We ran r²SCAN on hexagonal GaZnNi3Ba (P-6m2) and found that its density is 7.60 g/cm³, its cohesive energy is 3.59 eV/atom and its states at Fermi level is 0.416 per eV per atom.

When LaRhGe (Pnma) is calculated with r²SCAN, the density is 8.53 g/cm³, the energy above competing phases is 31 meV/atom, the cohesive energy is 5.36 eV/atom and the states at Fermi level is 0.30 per eV per atom.

When hexagonal Cd2CuCa2P3 (P6_3/mmc) is calculated with r²SCAN+rVV10, the density is 4.68 g/cm³, the energy above competing phases is 19 meV/atom and the cohesive energy is 3.54 eV/atom.

We ran GGA-PBE on tetragonal CrV (P4/nmm) and found that its density is 6.90 g/cm³, its energy above competing phases is 21 meV/atom, its cohesive energy is 4.81 eV/atom and its states at Fermi level is 0.79 per eV per atom.

We ran r²SCANh on triclinic Er4Cu(C2O4)2(HPO3)4(OH)·7H2O (P1) and found that its density is 3.70 g/cm³.

We ran r²SCAN on Ba3BiAlO3 (P21/m) and found that its density is 5.55 g/cm³, its energy above competing phases is 25 meV/atom and its cohesive energy is 5.10 eV/atom.

When Rh7Ga8H (P4mm) (no spin) is calculated with r²SCAN, the density is 9.88 g/cm³, the cohesive energy is 4.52 eV/atom and the states at Fermi level is 0.285 per eV per atom.

We ran r²SCAN on trigonal Pt2ZrP2 (P-3m1) and found that its density is 10.89 g/cm³, its energy above competing phases is 191 meV/atom, its cohesive energy is 5.65 eV/atom and its states at Fermi level is 0.44 per eV per atom.

When cubic Th3BaCN3 (Pm-3m) is calculated with GGA-PBE, the density is 9.70 g/cm³, the energy above competing phases is 326 meV/atom, the cohesive energy is 6.40 eV/atom and the states at Fermi level is 0.26 per eV per atom.

When orthorhombic Ga3NiCo2 (Cmmm) is calculated with r²SCAN, the density is 9.05 g/cm³, the energy above competing phases is 19 meV/atom, the cohesive energy is 4.02 eV/atom and the states at Fermi level is 0.31 per eV per atom.

We ran r²SCAN on tetragonal CuFeSb (P4/nmm) and found that its density is 8.37 g/cm³, its energy above competing phases is 45 meV/atom, its cohesive energy is 3.66 eV/atom and its states at Fermi level is 0.38 per eV per atom.

We ran r²SCAN+rVV10 on cubic Cu3TaTe4 (copper tantalum telluride) (P-43m) and found that its density is 7.12 g/cm³, its energy above competing phases is -70 meV/atom and its cohesive energy is 4.14 eV/atom.